Calculated properties

rhombohedral intermetallic Ti₂Cu₃Ga (R3̄m, no. 166), in the unit cell of Sc₂Cu₃Ga | r2SCAN+D3(BJ)-ATM | total magnetic moment per atom: 0.52 μB per atom
h-BN (P6₃/mmc, no. 194), -1.5% uniaxial strain parallel to [11̄00] | r2SCAN+rVV10 | elastic strain energy: 5.581 meV atom⁻¹ | axial stress under uniaxial loading (tensile positive): -13.59 GPa